DFT results

low-density a-InGaZnO4 (ρ = 5.53 g/cm³), Ga atom (bonded to 5 O; 2.44 Å from the defect) at interstitial H (charge +1; as a hydroxyl; nearest metals Zn at 2.4 Å, Zn at 2.4 Å, Zn at 2.4 Å, Ga at 2.4 Å and In at 2.7 Å) by DFT-r2SCAN (remark: such values missed their lab check; a learned potential made the glass) -> ⁷¹Ga quadrupolar coupling constant C_Q 18.6 MHz, quadrupolar asymmetry parameter η_Q 0.14